{"formula": "amorphous InGaZnO₄ quenched at 3 K/ps", "case": "O atom (bonded to 1 In and 2 Ga; 2.77 Å from the defect) at an O vacancy holding two H (charge +2; as one H on metal and a hydroxyl; the missing O was bonded to 1 In, 1 Ga and 2 Zn; nearest metals Ga at 1.9 Å, Zn at 2.1 Å, Zn at 2.5 Å, In at 2.6 Å and Ga at 3.5 Å)", "xc": "HSE06 on r2SCAN geometries", "remark": "such values missed their lab check; a learned potential made the glass; includes a lasting rearrangement of the glass", "¹⁷O QCC (C_Q) [MHz]": 5.19}
{"formula": "AlH(CH₂CHCH₂)* dissociation into AlH* and CH₂CHCH₂* on the Al/Ni-terminated NiAl(110) surface", "xc": "harmonic transition-state theory on optB88-vdW//rev-vdW-DF2", "remark": "the same calculation in rev-vdW-DF2 missed its lab check on barriers", "log10 of the forward rate constant in s⁻¹ at 200 °C": 4.4, "log10 of the forward rate constant in s⁻¹ at 300 °C": 5.6, "log10 of the forward rate constant in s⁻¹ at 400 °C": 6.5, "log10(k_rev/s⁻¹) at 300 °C, per site at unit coverages": 9.4}
{"formula": "an isolated pair of neutral Kr atoms", "case": "lowest electronic state found, the interaction energy over the bare nuclei's repulsion", "xc": "scalar-relativistic r2SCAN", "remark": "this method missed its lab check on noble gases' repulsion below 80 eV", "interatomic screening function at 0.7 Å separation": 0.0248, "interatomic screening function at 0.8 Å separation": 0.0176, "interatomic screening function at 0.9 Å separation": 0.0131, "interatomic screening function at 1 Å separation": 0.00993, "interatomic screening function at 1.1 Å separation": 0.00758, "interatomic screening function at 1.2 Å separation": 0.00581}
{"formula": "atomic Cl adsorbed on Ge(100)-(2×1), with one H on each dimer atom", "case": "coverage 0.78 per nm²", "xc": "r2SCAN+rVV10", "remark": "a self-trapped state could be lower; the gap nearly closes, so it's sensitive to the cell and method", "shortest bond from adsorbate Cl to surface Ge [Å]": 2.45}